Calculated properties

Task: estimate the ωB97M-V/SMD//B3LYP-D4 result for the second transition state in the aqueous cleavage of the Si-O bond of Si(OSiH3)2F-OSiH3 (a cluster model of SiO2) by acetic acid (3 further explicit waters, etchant at 1 mol/L, associative path; at this point: Si-O breaks and H transfer).
Answer: Si-O WBO (bond to leaving group) 0.18, IAO charge on the central Si atom 1.96 e and IAO atomic charge on the departing O atom -0.87 e

Task: estimate the r²SCAN molecular dynamics result for a recoiling Si atom in SiO2 (α-quartz structure, bonded to 4 O, 180-atom cell at 0 K, kicked about 3° off [10-10], 50° from pointing at a bonded neighbour, on a line that passes 1.0 Å from the O atom 4.0 Å ahead, one trajectory after a recoil of 35.7 eV).
Answer: PKA displacement magnitude Δr(t = 3.59 fs) 0.55 Å, PKA displacement magnitude Δr(t = 5.07 fs) 0.75 Å, PKA displacement magnitude Δr(t = 7.4 fs) 1.06 Å, PKA displacement magnitude Δr(t = 10.78 fs) 1.49 Å, PKA displacement magnitude Δr(t = 16.22 fs) 2.11 Å and PKA displacement magnitude Δr(t = 24.63 fs) 2.92 Å

Task: estimate the LAK on r²SCAN geometries result for a Ga atom (bonded to 5 O; to 4 O without the defect; 2.39 Å from the defect) at interstitial H (charge +1; as a hydroxyl; nearest metals Ga at 2.4 Å, Ga at 2.4 Å, Ga at 2.6 Å, Zn at 2.7 Å and Zn at 3.1 Å) in amorphous Ga-Zn mixed oxide with a molar Ga-to-Zn ratio of 5:1 (remark: such values missed their lab check; a learned potential made the glass).
Answer: C_Q (e²qQ/h) of ⁷¹Ga 22.2 MHz

Task: estimate the DLPNO-CCSD(T)/CBS//B3LYP-D4 plus ωB97M-V/SMD solvation result for F⁻-induced Si–Si bond scission in the silicon model cluster SiH(SiH3)2–SiH3 in water (2 further explicit waters, etchant at 1 mol/L, associative path) (remark: this method missed its lab check; the change with temperature is unreliable).
Answer: common logarithm of the transition-state theory (TST) rate per bond per second in 1 molar etchant at 80 °C -4.4

Q: What does HISS give for Si on C's site next to interstitial H in C in Fd-3m (net spin 0 μB at charge +1 and 1 μB at charge 0, in a metastable form at charge +1) (remark: the pair isn't bound at some charges; one vibration describes it poorly; such values missed their lab check)?
A: The electron–phonon coupling strength (Huang–Rhys factor) in charge state +1, from the geometry of charge state 0 is 4.9, the energy of the effective phonon mode at charge +1, 1D configuration coordinate for the +1/0 transition is 145 meV, the electron–phonon coupling strength (Huang–Rhys factor) in charge state 0, from the geometry of charge state +1 is 19, the energy of the effective phonon mode at charge 0, 1D configuration coordinate for the +1/0 transition is 134 meV and the PL FWHM (0 K, hole capture, initial charge 0) is 0.19 eV.

Task: estimate the r²SCAN result for the Ca interstitial in C-type Sc2O3 (in the lowest form on its migration path) (remark: not checked against measurements).
Answer: minimum principal component of the elastic dipole tensor, charge state +2, Fermi level at the valence band maximum (positive for expansion) 15.6 eV, intermediate principal value of the elastic dipole tensor (positive = expansive) for charge state +2, Fermi level at the VBM 16.2 eV and largest elastic dipole eigenvalue at charge +2, Fermi energy at the valence-band maximum (positive if the lattice expands) 16.2 eV

Task: estimate the PBEsol on r²SCAN+rVV10 geometries result for a short-circuited Pt(111)/Hf0.5Zr0.5O2(111)/Pt(111) capacitor with the film in the ferroelectric Pca2_1 phase (6 cation planes thick, ordered alloy, fcc Pt strained to fit the film, abrupt single-domain model, polarization counted from cubic fluorite, with 1/2 O removed and 1/2 N added for each outermost cation at its top interface, polarized toward the top interface) (remark: not checked against measurements; an electrode reconstructed; an energy is sensitive to the k-mesh; an electrode reconstructed in the reference capacitor; includes any change in the interface's reconstruction).
Answer: energy change from the stoichiometric interface (relative to O2 and N2 at 0 K, uncorrected) 3.19 eV per O replaced

Task: estimate the r²SCAN result for a Zn atom (bonded to 4 O; 3.15 Å from the defect) at an O vacancy (charge 0; the missing O was bonded to 1 In and 3 Zn; nearest metals Zn at 1.5 Å, Zn at 2.0 Å, Zn at 2.4 Å, In at 2.5 Å and Zn at 3.1 Å) in amorphous In-Zn mixed oxide with a molar In-to-Zn ratio of 1:5 (remark: not checked against measurements; a learned potential made the glass; with the core hole its sign may differ).
Answer: Zn 1s binding energy shift in the initial-state approximation, relative to the Zn mean in the pristine film 0.10 eV and initial-state Zn 1s core-level binding energy shift relative to the same atom in the defect-free structure 0.06 eV